Calculated properties

We ran r²SCAN with HSE06 band edges on Al on Mg's site in MgZn3Se4 (P-43m) (an ordered alloy) (remark: this method missed its lab check) and found that its highest stable charge is 1 e and its lowest stable charge is 0.00 e.
When Pt on Ti's site in rhombohedral BaTiO3 (R3m) is calculated with DD-RSH-CAM (remark: the carriers may be the host's own; a charge may not be stable; a further charge may be stable), the highest stable charge is 4 e.
When Ca on In's site in bixbyite In2O3 (Ia-3) (on the 24d site with 6 O neighbours at a mean 2.19 Å) is calculated with r²SCAN with HSE06 band edges (remark: a further charge may be stable; this method missed its lab check), the highest stable charge is 1 e and the lowest stable charge is -1 e.
We ran HSE06 on interstitial Na in rhombohedral Bi2Se3 (R-3m) (remark: a lower state may be missing; this method missed its lab check) and found that its highest stable charge is 1 e and its lowest stable charge is 0.00 e.
We ran r²SCAN+rVV10 with HSE06 band edges on Pd in an interstitial position in diarsenic triselenide (C2/m) (remark: a lower state may be missing; a further charge may be stable; a charge may not be stable; this method missed its lab check) and found that its highest stable charge is 2 e and its lowest stable charge is 0.00 e.
When Al-site Cr in ordered Ga0.875Al0.125As (F-43m) (atomically ordered alloy) is calculated with HSE06 (remark: this method missed its lab check), the highest stable charge is 1 e and the lowest stable charge is -1 e.
We ran r²SCAN+rVV10 with HSE06 band edges on Mo-site Cu in 2H-molybdenum(IV) selenide (P6_3/mmc) (remark: a charge may not be stable; this method missed its lab check) and found that its highest stable charge is 1 e.
We ran r²SCAN with HSE06 band edges on Zn-site K in ordered Mg0.5Zn0.5O (Pmc2_1) (atomically ordered alloy) (remark: a further charge may be stable; this method missed its lab check) and found that its highest stable charge is 0.00 e and its lowest stable charge is -1 e.
We ran HSE06 on Al-site W in ordered In0.25Al0.75As (P-43m) (atomically ordered alloy) (remark: a charge may not be stable) and found that its highest stable charge is 2 e.
When W in an interstitial position in C-type lanthanum sesquioxide is calculated with DD-RSH-CAM (remark: a lower state may be missing; a further charge may be stable; this method missed its lab check), the highest stable charge is 6 e and the lowest stable charge is 0.00 e.
We ran DD-RSH-CAM on Pb on Zn's site in zinc-blende ZnSe (F-43m) (remark: a further charge may be stable) and found that its highest stable charge is 2 e and its lowest stable charge is 0.00 e.
When K in an interstitial position in zincblende aluminum monophosphide is calculated with HSE06 (remark: a lower state may be missing; this method missed its lab check), the highest stable charge is 1 e and the lowest stable charge is 0.00 e.